First-principles data

We ran a mean-field microkinetic model on RPBE//rev-vdW-DF2 (worse than guessing on published processes) on AB-type thermal ALD of Mo on Mo(110) (A = MoH2(EtCp)2, B = H2O) (doses: 10 Pa for 2 s then 100 Pa for 10 s, with 5 s purges) (remark: this model missed its lab check; the precursor already loosens a ligand as it lands; the model has no sink for the precursor's carbon, so any that stays limits growth; saturation is unsure, as dense layers rebuild the surface; self-limited growth, with solid Mo2C favoured; the precursor alone deposits more if its residues can form a compound) and found that its net number of Mo atoms deposited per unit area per cycle at 400 °C is 5.8 atoms/nm².